DFT results

Q: What does PBEsol give for CaCdOS (P63mc)?
A: The lowest Γ-point phonon frequency excluding acoustic modes (imaginary reported as negative) is 48.83 cm⁻¹.

Task: estimate the LDA result for rhombohedral Ag6Pd (R-3).
Answer: lowest Γ-point phonon frequency excluding acoustic modes (imaginary reported as negative) 103.6 cm⁻¹

Q: What does PET-OMat-S (machine-learned potential) give for orthorhombic CoPt2Al2 (Imm2)?
A: The lowest Γ-point phonon frequency excluding acoustic modes (imaginary reported as negative) is 73.02 cm⁻¹.

Task: estimate the rVV10 result for rhombohedral HfNbMoS6 (R3) (remark: not the ground state).
Answer: lowest Γ-point phonon frequency excluding acoustic modes (imaginary reported as negative) 34.33 cm⁻¹

Task: estimate the PBEsol result for Mn6Te5S (R32) (remark: not the ground state).
Answer: lowest Γ-point phonon frequency excluding acoustic modes (imaginary reported as negative) 50.61 cm⁻¹

Q: What does MACE-MPA-0 (machine-learned potential) give for ZnPb2SnTe4 (P2/m)?
A: The lowest Γ-point phonon frequency excluding acoustic modes (imaginary reported as negative) is -48.58 cm⁻¹.

Task: estimate the MACE-MPA-0 (machine-learned potential) result for rhombohedral KCd2Ge2As3 (R-3m).
Answer: lowest Γ-point phonon frequency excluding acoustic modes (imaginary reported as negative) 20.92 cm⁻¹

Task: estimate the PET-OMat-S+D3(BJ) (machine-learned potential) result for hexagonal SnSSe (P63mc) (+2% biaxial strain in the (0001) plane).
Answer: lowest Γ-point phonon frequency excluding acoustic modes (imaginary reported as negative) 26.08 cm⁻¹

Task: estimate the SevenNet-0 (machine-learned potential) result for monoclinic Sr2ZrSnO6 (P21/c).
Answer: lowest Γ-point phonon frequency excluding acoustic modes (imaginary reported as negative) 86.71 cm⁻¹

Q: What does SevenNet-l3i5 (machine-learned potential) give for tetragonal Nb3Cr (P4/mmm)?
A: The lowest Γ-point phonon frequency excluding acoustic modes (imaginary reported as negative) is 73.35 cm⁻¹.

Task: estimate the PET-OMat-S (machine-learned potential) result for hexagonal TaWN2 (P-6m2) (-2.4% biaxial strain in the (0001) plane).
Answer: lowest Γ-point phonon frequency excluding acoustic modes (imaginary reported as negative) 119.1 cm⁻¹

Q: What does PBEsol give for hexagonal iron diboride (P6/mmm)?
A: The lowest Γ-point phonon frequency excluding acoustic modes (imaginary reported as negative) is 312.1 cm⁻¹.